Simulation summary

ordered Mg0.2Zn0.8Se0.2Te0.8 in Imm2, #44, in the unit cell of CdZn4SeTe4 | DFT (PBEsol) (remark: without LO-TO splitting) | top zone-centre optical mode 268 1/cm
Sn3S5Se in P31m, #157, (0001) biaxial strain, ε = +1.5% | r2SCAN+D3(BJ) (remark: without LO-TO splitting) | top zone-centre optical mode 325 1/cm